monoclinic potassium gadolinium palladium oxide KGdPdO$_{3}$ [C2/m, monoclinic] by DFT-r2SCAN -> minimum palladium–oxygen bond distance d$_{min}$ 1.97 angstrom, minimum gadolinium–oxygen bond distance d$_{min}$ 2.27 angstrom, minimum potassium–oxygen bond distance d$_{min}$ 2.62 angstrom